Simulation summary

rev-vdW-DF2 gives the band of the bend of OH bonded to Si (the higher in wavenumber of 2 such; one mode per cell) at the reacting site before the step O-Ru(C5H5)* + H2O + H2O → O-Ru(OH)* + CpH + H2O (earlier: RuCp2 binds at O-H and loses Cp as CpH) on α-cristobalite SiO2(101) with 4.9 single silanols per nm² (1.6 nm² cell) (remark: not checked against measurements) an absolute IR intensity A per cell (E-field perpendicular to the surface) of 31 km/mol.